- Mo$_2$IrRh [P4/mmm]: MACE-MPA-0 (machine-learned potential) (remark: without LO-TO splitting) highest phonon wavenumber at q = 0 (without LO–TO splitting) 157 1/cm
- Ga$_6$P$_2$As$_3$Sb [P$\bar{4}$m2], +3% equibiaxial strain in (001): GFN1-xTB (tight binding) (remark: without LO-TO splitting) highest phonon wavenumber at q = 0 (without LO–TO splitting) 300 1/cm
- AlBP$_2$ [P$\bar{4}$m2], at p = 12 GPa: PBEsol (remark: without LO-TO splitting) highest phonon wavenumber at q = 0 (without LO–TO splitting) 724 1/cm
- Sc$_4$In$_3$N$_7$ [R$\bar{3}$m]: PET-OMat-S (machine-learned potential) (remark: without LO-TO splitting) highest phonon wavenumber at q = 0 (without LO–TO splitting) 612 1/cm
- BeZnSe$_2$ [Pmc2$_1$]: PBEsol (remark: without LO-TO splitting) highest phonon wavenumber at q = 0 (without LO–TO splitting) 525 1/cm
- GaAl2B2N5 [Imm2], at 8 GPa: PBEsol (remark: without LO-TO splitting) highest phonon wavenumber at q = 0 (without LO–TO splitting) 1014 1/cm
- TiCuZnSn [Pmmm]: r2SCAN (remark: without LO-TO splitting) highest phonon wavenumber at q = 0 (without LO–TO splitting) 286 1/cm
- Ta$_2$V$_3$W [R$\bar{3}$m]: HSE06 (remark: without LO-TO splitting) highest phonon wavenumber at q = 0 (without LO–TO splitting) 389 1/cm